First-principles data

thermal ALD of Ru on Ru(0001) from Ru(chd)(CO)3, then CH3CH2I, then H2, doses: 10 Pa for 2 s then 100 Pa for 10 s then 100 Pa for 10 s, with 5 s purges, chd: 1,3-cyclohexadiene
functional: a mean-field microkinetic model on RPBE//rev-vdW-DF2 (worse than guessing on published processes)
remark: this model missed its lab check; the model has no sink for the precursor's carbon, so any that stays limits growth; unlimited, CVD-like growth from an endless supply of gas, with solid C favoured
net growth per cycle (GPC) of Ru at 100 °C: 0.72 atoms/nm²
net growth per cycle (GPC) of Ru at 200 °C: 58 atoms/nm²
net growth per cycle (GPC) of Ru at 300 °C: 1100 atoms/nm²
net growth per cycle (GPC) of Ru at 400 °C: 43 atoms/nm²

alpha-quartz SiO2 (space group P3221), Sn on Si's site next to a vacancy of O, net spin 1 μB at charge +1 and 0 μB at charge 0
functional: DD-r2SCAN
remark: one charge is never the lowest (negative U)
(+1/0) charge transition level above the VBM: 3.54 eV
(+1/0) charge transition level below the CBM: 7.04 eV

baddeleyite (zirconia), S_O, oxygen site having 3 zirconium neighbours, mean distance 2.09 Å, excess of spin-up over spin-down worth 0 μB at charge +4 and 1 μB at charge +3
functional: HSE06 hybrid DFT
remark: it has rearranged away from the named sites; one charge is never the lowest (negative U); one vibration describes it poorly; such values missed their lab check
Huang–Rhys factor on the q = +4 potential energy surface, starting from the q = +3 structure: 40
effective vibrational energy ħΩ of the charge +4 state along the +4/+3 configuration coordinate: 68 meV
Huang–Rhys factor on the q = +3 potential energy surface, starting from the q = +4 structure: 63
effective vibrational energy ħΩ of the charge +3 state along the +4/+3 configuration coordinate: 23 meV
emission bandwidth at 0 K for electron capture by a center of charge +4: 0.45 eV

a-InGaZnO4 (cooling rate 3 K/ps), 96 O atoms, pristine, quenched model 8
functional: r2SCAN with semicore states
remark: such values missed their lab check; a learned potential made the glass
mean abs(C_Q) of O-17 over all sites: 3.33 MHz
magnitude of the ¹⁷O quadrupole coupling constant C_Q averaged over the 37 atoms with 3 metal nearest neighbors: 4.53 MHz
magnitude of the ¹⁷O quadrupole coupling constant C_Q averaged over the 58 atoms with 4 metal nearest neighbors: 2.55 MHz

SiHI3 on tetragonal MoSi2(112) with Si termination
functional: r2SCAN+rVV10//rev-vdW-DF2
remark: the same calculation in rev-vdW-DF2 missed its lab check; a pose with a barely broken bond is lower; some starts fell apart, so it may be short-lived
E_ads (negative if bound): -0.77 eV
E_form (ref. HI(g), SiH4(g), H2(g)): -2.88 eV

InGaZnO4 (R3m) with Si on 25% of the In sites (3.1×10²¹ cm⁻³), crystal with Ga and Zn in separate layers, periodic array of neutral dopants, at the undoped r2SCAN lattice, no spin-orbit coupling
functional: HSE06 on r2SCAN geometries
remark: this method missed its lab check
calculated band-gap change ΔEg for jellium electron doping of the pure host to the same carrier concentration: -0.244 eV
optical bandgap increase of the undoped host with as many excess electrons in a homogeneous neutralizing background: 1.878 eV
optical effective mass of the undoped host with the same number of electrons added in a jellium background: 0.610 m_e
bare plasma energy of the jellium-doped host at the same electron density: 2.63 eV

H2O2 on the fully Si–H terminated Si(111) surface, molecular adsorption, coverage 0.87 nm⁻²
functional: rev-vdW-DF2//r2SCAN+rVV10
remark: not checked against measurements; at best metastable, as a reacted form is lower in r2SCAN+rVV10
adsorption energy E_ads (negative = exothermic): -0.17 eV

Zn0.67Mg0.33O:Se (wurtzite, 8.33% of anion sites substituted), unstressed, disorder represented by a single Zn32Mg16O44Se4 quasirandom cell
functional: r2SCAN+rVV10
effective CN of O: 4.0
average bond distance of O to its bonded neighbors: 1.979 angstrom

pristine iridium (111) substrate, Cl atom (bonded to 3 Ir of the surface) of the adsorbed product of the step TaCl5 → TaCl4* + Cl*, adsorbed at a surface density of 0.98 × 10¹⁴ per cm²
functional: r2SCAN ΔSCF on r2SCAN+rVV10 geometries
remark: not checked against measurements; the product may have lower forms
Cl 2p3/2 BE shift (adsorbate-free surface's work function added, ref. average of the inequivalent Ta-bonded Cl atoms in TaCl5 gas): -1.69 eV
initial-state part of the Cl 2p3/2 shift (relative to Cl bonded to Ta in gaseous TaCl5, the mean over its unlike such atoms, after adding the adsorbate-free surface's work function): 1.36 eV
final-state (screening) part of the Cl 2p3/2 shift (relative to Cl bonded to Ta in gaseous TaCl5, the mean over its unlike such atoms, after adding the adsorbate-free surface's work function): -3.05 eV

a-HfO2 surface, no adsorbates, etch step Br2(g) → Br (on 1 Hf) + Br (on 2 Hf and 1 O) (Br2 breaking its Br-Br bond), simulation cell with a 1.19 nm² cross-section parallel to the surface
functional: transition-state theory on HSE06-D3(BJ)//r2SCAN+rVV10
remark: not checked against measurements; a lower path may exist; one patch of a glass that a learned potential made
log10 k_forward (s⁻¹) from the initial state, 25 °C: 11.4
log10 k_forward (s⁻¹) from the initial state, 250 °C: 11.9
log10 k_forward (s⁻¹) from the initial state, 600 °C: 12.1

ring → chain transition of a C6 cluster adsorbed on the silicon-terminated (10-12) face of TaSi2, chain-C6: a chain of bare carbon atoms, ring-C6: a ring of bare carbon atoms
functional: rev-vdW-DF2
remark: the surface itself rearranges
C–C distance at the transition state (breaking bond): 2.06 angstrom
TS imaginary mode frequency with a frozen slab (absolute value): 384 1/cm
Bader charge on the adsorbate in the transition state (net): -4.16 e
zero-point vibrational energy correction to the forward reaction barrier: -0.07 eV

a-In-Zn-O (cation ratio In:Zn = 1:2), O atom (bonded to 2 In and 2 Zn at 1.94 to 2.36 Å), pristine, quenched model 2
functional: r2SCAN meta-GGA
remark: such values missed their lab check; a learned potential made the glass
C_Q(¹⁷O): -3.01 MHz
ηQ: 0.24

the gas-phase reaction [AlMe2(NEt2)]2 → 2 AlMe2(NEt2)
functional: a collision-limit estimate on r2SCAN-D4//PBE0-D3(BJ)
remark: not checked against measurements
maximum possible log10 k∞ at 200 °C, k∞ in s⁻¹: -3.0
maximum possible log10 k∞ at 300 °C, k∞ in s⁻¹: 1.1
maximum possible log10 k∞ at 400 °C, k∞ in s⁻¹: 3.9

hafnium monosilicide (space group Pnma, #62), V_Hf
functional: r2SCAN meta-GGA
remark: not checked against measurements; a lower path may exist
migration volume along a: 9.7 Å3
ν0 (Vineyard), a-axis hop: 13 THz
magnitude of the imaginary frequency at the saddle point for migration along a: 2.4 THz

Hf-N bond-breaking reaction in wet etching of an oxidized hafnium nitride surface (modeled as the cluster Hf(OH)3-NHHf(OH)3) by aqueous HF2⁻, 3 added explicit waters, c(etchant) = 1 mol/L, via initial addition of the new group to the metal
functional: B3LYP-D4/C-PCM
remark: this method missed its lab check; the metal has fewer neighbors than in many solids, so may react far more easily than its film; the metal may hold too few waters; ωB97M-V's barriers on metals are below measured ones; forms with a further bridge, which can be much lower, were left out
free-energy increase ΔG at 25 °C between the two states identified by ωB97M-V as setting the barrier: 81.1 kJ/mol

cubic MgO (100) slab model (rock salt, Fm-3m, 8 cation layers, no substrate), pristine surfaces, ε_biaxial = +2%
functional: r2SCAN+rVV10
remark: the same calculation in HSE06 missed its lab check; the k-mesh can miss a band edge
ionisation energy from the bulk band edge (mean of both faces): 5.45 eV

an NbOI2-type monolayer of NbOI2, at +2% biaxial strain, relaxed from a polar start
functional: r2SCAN+rVV10
remark: not checked against measurements
2D stress along the metal-oxygen chain axis (positive if tensile): 1.68 N/m
2D stress along the halogen-bridged axis (positive if tensile): 1.44 N/m

[Zn(NCS)(H2O)5]⁺ in aqueous solution, octahedral, singlet, ligand bound by 1 N; ligand, in any protonation state: thiocyanate
functional: ωB97M-V/SMD//B3LYP-D4 with no outer waters
intrinsic atomic orbital (IAO) charge of the Zn atom: 1.56 e
IAO charge on the NCS ligand: -0.88 e
average IAO charge per water ligand: 0.06 e
IAO charge on the most positive H: 0.433 e

amorphous multicomponent oxide with In, Ga and Zn cations in a mole ratio of 2:1:3, Zn atom (bonded to 4 O; 3.65 Å from the defect) at an O vacancy holding one H (charge +1; as H on metal; the missing O was bonded to 2 In, 1 Ga and 1 Zn; nearest metals In at 2.1 Å, In at 2.3 Å, Ga at 2.3 Å, Zn at 3.0 Å and Zn at 3.4 Å)
functional: HSE06 on r2SCAN geometries
remark: such values missed their lab check; a learned potential made the glass
⁶⁷Zn quadrupole coupling constant (C_Q): -33.9 MHz

the gas-phase reaction [BCl2(OiPr)]2 → 2 BCl2(OiPr)
functional: ωB97M-V//PBE0-D3(BJ)
remark: not checked against measurements
ΔH_diss(298 K): 46.6 kJ/mol
reaction Gibbs free energy at 298 K and 1 bar: -24 kJ/mol
reaction Gibbs free energy at 500 K and 1 bar: -72 kJ/mol
reaction Gibbs free energy at 700 K and 1 bar: -119 kJ/mol

gaseous [GaBr3]2, name: gallium tribromide dimer
functional: B2GP-PLYP-D3(BJ)//ωB97X-D3(BJ)
ionisation energy (vertical): 10.60 eV

amorphous Al2O3, one H2O molecule, at one cell's lowest site, centred 1.75 Å from the nearest atom of the undisturbed glass, closest contact H to O 1.36 Å
functional: PBE0-D3(BJ) on r2SCAN+rVV10 geometries
remark: not checked against measurements; a learned potential made the glass; bonds of the glass change; for the intact gas, which may also react with the glass
dissolution energy (referenced to the free gas, negative if favorable): -0.07 eV

a single Ru adatom at a close-packed step of Mo(110)
functional: r2SCAN+rVV10
remark: the slab's magnetism may be an artefact
shortest distance to an Mo atom at the bottom of the step: 2.39 angstrom
AIM atomic charge at the step's foot: -0.68 e
size of the Hirshfeld local spin moment at the step foot: 0.02 μ_B

Cp adsorbed on Al/Ni-terminated NiAl(110) precovered with 2.4 Ni(Cp) per nm², 1.64 nm² of surface per periodic cell
functional: optB88-vdW//rev-vdW-DF2
remark: the same calculation in rev-vdW-DF2 missed its lab check on clean surfaces
formation energy with CH4(g) and H2(g) as reference states: 5.95 eV